Calculated properties

When Sn2Mg2PAs3 (space group Amm2) is calculated with DFT (r2SCAN), the calculated density is 4.156 g/cm3, the mean nearest-neighbour (NN) spacing is 2.547 Å, the cell length a is 8.540 Å, the unit-cell edge length b is 8.477 Å and the c is 11.96 Å.

When NpAsTe (space group P4/nmm) (+1% uniaxial strain along [001]) is calculated with r²SCAN+SOC, the DOS within ~0.2 eV of EF is 0.936 states/eV per atom, the largest local spin magnetic moment μ_spin is 3.454 μB and the maximum absolute m_orb over all atomic sites is 2.043 μB.